* MoTaSe$_{4}$ (space group P$\bar{6}$m2, no. 187), constrained to the MoVSe$_{4}$ lattice: rVV10 lowest optical phonon at the zone centre (negative if imaginary) 22.98 cm⁻¹